Calculated properties

Formula; System; Functional; Remark; ¹¹⁵In C_Q [MHz]; Asymmetry η_Q of the quadrupole coupling tensor
amorphous In-Ga oxide (In:Ga = 3:1); "In atom (with a share of the trapped electrons; neighbours O at 2.06, 2.16, 2.27 and 2.47 Å; nearest metal In at 2.80 Å; 3.88 Å from the defect) at interstitial H (charge -1; as a hydroxyl; nearest metals In at 2.7 Å, In at 2.7 Å, In at 2.7 Å, In at 2.8 Å and In at 2.9 Å)"; r2SCAN meta-GGA; "such values missed their lab check, which had only other elements; a learned potential made the glass; it may ionize in a larger cell; metals trap two of the electrons, and in HSE06 such forms are almost never as stable as charge +1"; -358; 0.83